a-Si3N4 surface bearing 4.3 NH2 groups and 4.3 NH groups per nm², dimethylbis(methylcyclopentadienyl)hafnium adsorbed on a full inhibitor layer of acetic acid (bound by AcOH + NH2* → C2H3O2* + NH3; 4.3 per nm²), 10 Pa gas pressure, 1.16 nm² cell
functional: transition-state theory on r2SCAN+rVV10
remark: not checked against measurements; one patch of a glass that a learned potential made; the slab has a lower form; with estimated vibrations
log10 of the equilibrium fractional coverage by the intact molecule, ignoring reactions (250 °C): -6.4

bare Ru(0001) surface, tetrakis(dimethylamido)titanium adsorbed on a full inhibitor layer of acetic acid (bound by AcOH → C2H3O2* + ½ H2; 7.6 per nm²), less one molecule per cell,, 10 Pa gas pressure, 1.57 nm² cell
functional: transition-state theory on r2SCAN+rVV10
remark: not checked against measurements; with estimated vibrations
log10 of the equilibrium fractional coverage by the intact molecule, ignoring reactions (250 °C): -10.1